First-principles data

At the optB88-vdW//rev-vdW-DF2 level, SiClF2* decomposition to SiF2* + Cl* on the Si termination of C49-TiSi2(021) in the a < c < b cell setting (remark: not checked against measurements) shows a reaction energy (each species adsorbed separately) of -0.37 eV.
According to DFT (r2SCAN), an O atom (bonded to 1 In, 2 Ga and 1 Zn; 3.75 Å from the defect) at interstitial H (charge +1; as a hydroxyl; nearest metals Zn at 2.4 Å, Zn at 2.5 Å, Ga at 2.6 Å, Zn at 2.7 Å and In at 2.7 Å) in amorphous InGaZnO_x (In/Ga/Zn molar ratio 1/3/2) (remark: not checked against measurements; a learned potential made the glass; without the cell's charged background, about 0.2 eV higher per unit of positive charge; with the core hole its sign may differ) has an initial-state O 1s binding-energy shift (relative to its element's mean in the defect-free film) of 0.79 eV and an initial-state O 1s binding-energy shift (relative to the same atom without the defect) of 0.44 eV.
At the scalar-relativistic PBE0 level, a single gas-phase pair of neutral Tc and Ba atoms (lowest-energy state found, zero impact parameter, as a function of c.m. collision energy) (remark: not checked against measurements) shows a distance of closest approach (at 1 eV) of 1.937 Å, a distance of closest approach (at 3 eV) of 1.841 Å, a distance of closest approach (at 10 eV) of 1.674 Å, a distance of closest approach (at 30 eV) of 1.476 Å, a distance of closest approach (at 100 eV) of 1.219 Å and a distance of closest approach (at 300 eV) of 0.974 Å.
According to harmonic transition-state theory on optB88-vdW//rev-vdW-DF2, ZnCl2(ads) → ZnCl(ads) + Cl(ads) on the Rh(111) surface (remark: the same calculation in rev-vdW-DF2 missed its lab check on barriers) has a log10 of the forward rate constant in s⁻¹ (200 °C) of 10.9, a log10 of the forward rate constant in s⁻¹ (300 °C) of 11.2, a log10 of the forward rate constant in s⁻¹ (400 °C) of 11.4, a log10 of the backward rate constant in s⁻¹ (300 °C, per site at unit coverages) of 8.6 and a log10 of the reaction probability per collision from the gas (300 °C) of 0.0.
At the DD-r²SCAN level, interstitial H in monoclinic ZrO2 in P21/c (net spin 0 μB at charge +1 and 1 μB at charge 0) (remark: one charge is never the lowest (negative U); from an extrapolated curve; such values missed their lab check) shows a relaxation energy (charge 0, from the geometry of charge +1) of 0.74 eV and a Huang Rhys factor (charge 0, from the geometry of charge +1) of 15.
According to DLPNO-CCSD(T)/CBS//B3LYP-D4 plus ωB97M-V/SMD solvation with no outer waters, the aqueous equilibrium [Cd(H2O)7]²⁺ + HO2⁻ ⇌ [Cd(HO2)(H2O)5]⁺ + 2 H2O (ligand, in any protonation state: peroxide) (remark: the same calculation in ωB97M-V/SMD missed its lab check; the method's mean absolute error on like measurements is 9.5 log units; a structure keeps a stray imaginary mode) has a log10 of the binding constant at 25 °C of 11.4.
At the r²SCAN+rVV10//rev-vdW-DF2 level, CH3CCH(ads) → CH3CC(ads) + H(ads) on the Mo(111) surface (remark: not checked against measurements) shows a reaction energy (each species adsorbed separately) of -0.40 eV.
At the harmonic transition-state theory on RPBE//rev-vdW-DF2 level, the reaction WOCl4* → WOCl3* + Cl* on W(110) (remark: it probably has a faster way to split; no saddle, as the path falls straight to the products) shows a log10 of the backward rate constant in s⁻¹ (300 °C, per site at unit coverages) of 0.9 and a log10 of the reaction probability per collision from the gas (300 °C) of 0.0.
According to PBE0-D3(BJ), gaseous NiCl has a dipole moment of 4.74 D, a HOMO energy of -6.70 eV, a calculated HOMO-LUMO gap of 3.69 eV, a zero-point energy of 2.5 kJ/mol, a standard entropy at 298 K of 242 J/(mol K) and a harmonic wavenumber of the strongest infrared band of 426 cm-1.
At the CCSD(T)//ωB97X-D3(BJ) level, the gas-phase dissociative electron attachment e⁻ + MgH(NHMe) → Mg(NHMe)⁻ + H (remark: not checked against measurements) shows a thermochemical threshold energy at 0 K of 1.87 eV.
According to CCSD(T)//ωB97X-D3(BJ), the electron-induced loss of a singly charged chlorine cation from gas-phase SiCl2(NH2)2 leaving neutral SiCl(NH2)2 and 2 free electrons (remark: not checked against measurements) has a thermochemical threshold energy at 0 K of 17.85 eV.
According to DFT (r2SCAN), an O atom (bonded to 3 In; to 4 In without the defect; 3.26 Å from the defect) at an O vacancy holding one H (charge -1; as H on metal; the missing O was bonded to 3 In; nearest metals In at 1.9 Å, In at 2.0 Å, In at 2.4 Å, In at 2.7 Å and Zn at 4.0 Å) in amorphous InZnO_x (In/Zn = 5/1) (remark: not checked against measurements; a learned potential made the glass; the structure isn't a minimum in HSE06; it may ionize in a larger cell; metals trap two of the electrons, and in HSE06 such forms are almost never as stable as charge +1; without the cell's charged background, about 0.2 eV higher per unit of positive charge; with the core hole its sign may differ) has an initial-state O 1s binding-energy shift (relative to its element's mean in the defect-free film) of -0.45 eV and an initial-state O 1s binding-energy shift (relative to the same atom without the defect) of -0.46 eV.
According to r²SCAN+rVV10, an unsupported (11-20) slab of corundum-type α-Al2O3 (space group R-3c) containing 2 cation layers (bare slab, Miller indices for a 4.8 × 4.8 × 13.0 Å cell) (remark: not checked against measurements; it may have no barrier to the lower form; only metastable) has a surface energy (mean of both faces) of 2.40 J/m², an energy relative to the bulk α (corundum, R-3c) phase of 1333.9 meV per cation, an energy above the lowest structure found for this film of 273 meV per cation and a magnitude of the difference between its faces' vacuum levels of 0.00 eV.
According to r²SCAN+rVV10//rev-vdW-DF2, the reaction CuO(iPr-amd)* → Cu(iPr-amd)* + O* on Cu(111) (iPr-amd: N,N'-diisopropylacetamidinate) (remark: the same calculation in rev-vdW-DF2 missed its lab check; the saddle has no imaginary mode on a rigid slab) has an activation barrier from the adsorbed reactant of 0.79 eV.
According to DFT (LDA), wurtzite Zn0.67Mg0.33O with Na on 4.17% of the cation sites and compensating vacancies on 2.08% of the O sites (stress-free, one quasi-random Zn30Mg16Na2O47 cell, uniform polarization reversal through the layered hexagonal structure) (remark: not checked against measurements) has a switching barrier of 43.9 meV per formula unit, an energy of the reversed state relative to the start, with the dopants left in place of 4.7 meV per formula unit and a spontaneous polarization (half the charge switched along c) of 79.3 μC/cm².
According to PBEsol ΔSCF on r²SCAN+rVV10 geometries, a surface Ru atom (bonded to 9 Ru, and to Mo of the adsorbate; 0.1 Å below the adsorbate-free surface's top heavy atom) beside intact adsorbed MoO2Cl2 on bare Ru(0001) (coverage 0.99 per nm²) (remark: its lab check passed, but had no case like this; partly dissociated, with a bond stretched by over 18%; at best metastable, as a reacted form is lower) has a core-level Ru 3d5/2 binding energy (from the Fermi level, calibrated to one measured line) of 279.73 eV and a core-level Ru 3d5/2 binding-energy shift (relative to the substrate's own line) of -0.26 eV.
According to r²SCAN on r²SCAN+rVV10 geometries, a C atom (in C7H11HfN; bonded to 3 H and N; one of 2 alike) of the adsorbed product of the step O-Hf(C5H5)(NMe2)2* + H → O-Hf(C5H5)(NMe2)* + HNMe2 (earlier: HfCp(NMe2)3 binds at O-H and loses NMe2 as HNMe2) on (101) surface of α-cristobalite SiO2 with a single-silanol density of 4.9 nm⁻² (at a coverage of 0.61/nm²) (remark: the product may have lower forms) has a Bader charge of C (ground state) of 0.34 e, a Bader charge of C (with the core hole, counting its charge) of -0.78 e and an adsorbate's gain of Bader electrons with the core hole (which overstates the charge transfer) of 0.11.
At the scalar-relativistic r²SCAN level, a single gas-phase pair of neutral Au and Tl atoms (lowest-energy state found, μ > 0 for Tl(δ+) polarity) shows a dipole moment (1 Å apart) of 0.23 D, a dipole moment (1.1 Å apart) of -0.14 D, a dipole moment (1.2 Å apart) of 0.50 D, a dipole moment (1.3 Å apart) of 0.52 D, a dipole moment (1.4 Å apart) of 0.66 D and a dipole moment (1.5 Å apart) of 0.70 D.
At the DFT (r2SCAN) level, an O atom (bonded to 1 In and 3 Zn; 3.04 Å from the defect) at an O vacancy holding one H (charge +1; as H on metal; the missing O was bonded to 1 In, 1 Ga and 1 Zn; nearest metals Ga at 1.8 Å, Zn at 2.0 Å, In at 2.5 Å, Zn at 3.3 Å and In at 3.8 Å) in amorphous In-Ga-Zn oxide (In:Ga:Zn = 5:1:6) (remark: such values missed their lab check; a learned potential made the glass) shows a quadrupole coupling C_Q of ¹⁷O of 1.39 MHz and a field-gradient asymmetry η of 0.50.
According to r²SCAN+rVV10 with PBEsol's Born charges and ε∞, a periodic (110) heterostructure of alternating B1-phase SrO and BaO layers (2 and 2 cation planes in turn, stress-free, space group Pmmn, pseudocubic axes a ≤ b, single domain at 0 K and fixed strain) (remark: not checked against measurements) has a lowest principal static permittivity of 27.2, a middle principal static permittivity of 31.2 and a highest principal static permittivity of 36.1.
At the DFT (r2SCAN) level, an O atom (bonded to 1 In, 1 Ga and 1 Zn at 1.87 to 2.05 Å) in amorphous InGaZnO4 of low density (5.53 g/cm³) (defect-free, quenched sample 1) (remark: such values missed their lab check; a learned potential made the glass) shows a quadrupole coupling C_Q of ¹⁷O of -2.28 MHz and a field-gradient asymmetry η of 0.87.
According to r²SCAN+rVV10, a full inhibitor layer of benzenethiol (bound by PhSH + OH* → C6H5S* + H2O) on a-HfO2 with a surface OH coverage of 6.7 per nm² (in-plane cell area 1.19 nm², areal density of 4.2 molecules/nm²) (remark: this method missed its lab check on layers' densities and losses; one patch of a glass that a learned potential made; the full layer is unfavourable at 200 °C and 100 Pa) has a mean reaction energy per molecule of 0.01 eV and a reaction energy of putting back the most weakly held molecule of 0.39 eV.
At the PBE0-D3(BJ)//ωB97X-D3(BJ) level, the gas-phase dissociative electron attachment e⁻ + Cu(NEtMe) → Cu + NEtMe⁻ (remark: not checked against measurements) shows a thermochemical threshold energy at 0 K of 1.24 eV.
According to r²SCAN+rVV10, FE PbTiO3 (tetragonal, P4mm, (001) orientation) between the Ir-terminated faces of two IrAl(001) electrodes shorted together (16 cation planes thick, ending in TiO2 below and PbO above, CsCl-type IrAl strained to fit the film, abrupt single-domain model, polarized toward the top interface, planes counted from the interface that the polarization points away from) (remark: not checked against measurements; the electrode is strained by up to 8.3%) has a density of states at the Fermi level in cation plane 1 of 0.12 per eV per cation, a density of states at the Fermi level in cation plane 2 of 0.0095 per eV per cation, a density of states at the Fermi level in cation plane 3 of 0.0046 per eV per cation, a density of states at the Fermi level in cation plane 4 of 0.00028 per eV per cation, a density of states at the Fermi level in cation plane 5 of 0.00016 per eV per cation and a density of states at the Fermi level in cation plane 6 of 7.4e-06 per eV per cation.